amorphous MgAl2O4, one H2O molecule, at one cell's lowest site, centred 2.03 Å from the nearest atom of the undisturbed glass, closest contact H to O 1.47 Å by PBE0-D3(BJ) on r2SCAN+rVV10 geometries (remark: not checked against measurements; a learned potential made the glass; bonds of the glass change; for the intact gas, which may also react with the glass) => dissolution energy (referenced to the free gas, negative if favorable) -0.62 eV
a-ZrSiO$_4$, one triplet O2 molecule, min.-energy site, 1 cell, d(center–nearest atom) = 2.66 Å in pristine glass, min. contact d(O···O) = 2.78 Å by PBE0-D3(BJ) on r2SCAN+rVV10 geometries (remark: not checked against measurements; a learned potential made the glass; bonds of the glass change; the search can miss sites where the gas takes an electron or reacts) => dissolution energy (referenced to the free gas, negative if favorable) 0.06 eV
TiB2 in P6/mmm, Ge on B's site by DFT-r2SCAN (remark: not checked against measurements; may not be converged with the cell's size) => dissolution energy of Ge with elemental bulk Ge and B as reference states 4.50 eV
additional gallium atom in the amorphous La$_2$Si$_2$O$_7$ matrix, net charge +2, Fermi energy at midgap, cell average over ground-state sites by PBEsol on r2SCAN geometries (remark: not checked against measurements; a learned potential made the glass) => solution energy with respect to elemental bulk Ga 0.58 eV, solution energy relative to a free Ga atom -2.49 eV
Pt in Fm$\bar{3}$m, #225, I$_{\mathrm{i}}$, minimum-energy position, I with 9-fold Pt coordination, matrix Pt forced off lattice sites, for HI decomposing to dissolved I and free H$_2$ by DFT-r2SCAN (remark: not checked against measurements; run without spin, though r2SCAN would give the crystal moments; the small cell strains the interstitial, raising its energy) => solution energy without ZPE correction 7.52 eV, ZPE-corrected solution energy 7.55 eV
molybdenum silicide MoSi$_2$ in I4/mmm, #139, V_Si–B complex, relative to the vacancy-free host, B adjacent to 5 Si and 5 Mo, B$_2$H$_6$ as B source and H$_2$ as by-product, pure Si as reservoir for the removed Si by RPBE on rescaled r2SCAN geometries (remark: not checked against measurements; vacancy energies converge slowly with the cell's size in this crystal) => solution energy without ZPE correction 1.70 eV, solution energy E$_{sol}$ with r²SCAN ZPE 1.33 eV
additional molybdenum atom in the amorphous Y$_2$Si$_2$O$_7$ matrix, net charge +1, Fermi energy at midgap, cell average over ground-state sites by HSE06 on r2SCAN geometries (remark: not checked against measurements; a learned potential made the glass) => solution energy relative to a free Mo atom -2.69 eV
additional platinum atom in the amorphous Ti$_{35}$Al$_{15}$N$_{50}$ matrix, starting positions at the largest voids, after relaxation, mean over sites by RPBE on r2SCAN geometries (remark: not checked against measurements; a learned potential made the glass; the glass settled further at some sites) => solution energy with respect to elemental bulk Pt 0.18 eV
titanium nitride Ti$_2$N in P4$_2$/mnm, #136, Nb$_{\mathrm{i}}$ by PBEsol on r2SCAN geometries (remark: not checked against measurements; it pushes an atom of Ti off its site) => Nb defect formation energy (reference: elemental bulk Nb) 5.35 eV
tantalum boride TaB$_2$ in P6/mmm, #191, Ni$_{\mathrm{i}}$ by RPBE on r2SCAN geometries (remark: not checked against measurements; it pushes an atom of B off its site) => Ni defect formation energy (reference: elemental bulk Ni) 4.04 eV
palladium silicide Pd$_2$Si in P$\bar{6}$2m, #189, Sb$_{\mathrm{i}}$ by PBEsol on r2SCAN geometries (remark: not checked against measurements; a lower, disordered structure isn't counted) => Sb defect formation energy (reference: elemental bulk Sb) 1.23 eV
nickel silicide NiSi in Pnma, #62, K$_{\mathrm{Ni}}$ by optB86b-vdW on r2SCAN geometries (remark: not checked against measurements) => dissolution energy of K with elemental bulk K and Ni as reference states 6.85 eV
niobium silicide NbSi$_2$ in P6$_2$22, #180, V_Si–C complex, C with 3 neighboring Si, incl. vacancy formation, μ_C from CH$_4$ with H$_2$ released, μ_Si from pure Si by r2SCAN+rVV10 on rescaled r2SCAN geometries (remark: not checked against measurements) => solution energy without ZPE correction 4.68 eV, solution energy E$_{sol}$ with r²SCAN ZPE 4.11 eV
RhAl intermetallic in Pm$\bar{3}$m, #221, Ga$_{\mathrm{Rh}}$ by DFT-r2SCAN (remark: not checked against measurements) => dissolution energy of Ga with elemental bulk Ga and Rh as reference states 3.40 eV
zirconium silicide ZrSi$_2$ in Cmcm, #63, Cd$_{\mathrm{Zr}}$ by optB86b-vdW on r2SCAN geometries (remark: not checked against measurements) => dissolution energy of Cd with elemental bulk Cd and Zr as reference states 4.63 eV
an extra Ni atom in amorphous LaAlO3, charge +1, Fermi level at mid-gap, mean over cells' lowest sites by DFT-r2SCAN (remark: not checked against measurements; a learned potential made the glass) => solution energy with respect to elemental bulk Ni 1.16 eV, solution energy relative to a free Ni atom -3.43 eV
an extra W atom in phosphosilicate glass with one P to eight Si, charge +1, Fermi level at mid-gap, mean over cells' lowest sites by r2SCAN+rVV10 on r2SCAN geometries (remark: not checked against measurements; the glass is a bond-switching model) => solution energy with respect to elemental bulk W 3.70 eV, solution energy relative to a free W atom -4.65 eV
amorphous Sc2O3, one N2 molecule, at one cell's lowest site, centred 2.39 Å from the nearest atom of the undisturbed glass, closest contact N to Sc 2.44 Å by PBE0-D3(BJ) on r2SCAN+rVV10 geometries (remark: not checked against measurements; a learned potential made the glass; for the intact gas, which may also react with the glass) => dissolution energy (referenced to the free gas, negative if favorable) 1.30 eV
ZrB2 in P6/mmm, interstitial Cl, most stable site, Cl next to 2 B, Cl taken from Cl2 gas by DFT-r2SCAN (remark: not checked against measurements) => solution energy without ZPE correction 11.02 eV, ZPE-corrected solution energy 11.10 eV
OsAl intermetallic in Pm$\bar{3}$m, #221, Na$_{\mathrm{Al}}$, chemical potentials bounded by the elemental phases or spontaneous vacancy formation, competing compounds not considered by RPBE on r2SCAN geometries (remark: not checked against measurements) => heat of solution of bulk sodium at the Os-rich limit 4.00 eV, heat of solution of bulk sodium at the Al-rich limit 4.72 eV
niobium carbide NbC in Fm$\bar{3}$m, #225, Sn$_{\mathrm{C}}$ by optB86b-vdW on r2SCAN geometries (remark: not checked against measurements) => Sn impurity formation energy, referenced to bulk Sn and diamond 7.10 eV
additional molybdenum atom in the amorphous MgAl$_2$O$_4$ matrix, net charge +1, Fermi energy at midgap, cell average over ground-state sites by HSE06 on r2SCAN geometries (remark: not checked against measurements; a learned potential made the glass) => solution energy relative to a free Mo atom -1.75 eV
x = 1.5 composition of a-SiOₓ modeled by Si$_{44}$O$_{66}$, one He atom, min.-energy site, 1 cell, d(center–nearest atom) = 2.85 Å in pristine glass, min. contact d(He···O) = 2.87 Å by r2SCAN+rVV10 (remark: not checked against measurements; the glass is a bond-switching model) => dissolution energy (referenced to the free gas, negative if favorable) -0.04 eV, change in zero-point energy on dissolution 0.02 eV
titanium silicide TiSi in Pnma, #62, W$_{\mathrm{i}}$ by DFT-r2SCAN (remark: not checked against measurements; it pushes an atom of Si off its site) => W defect formation energy (reference: elemental bulk W) 5.92 eV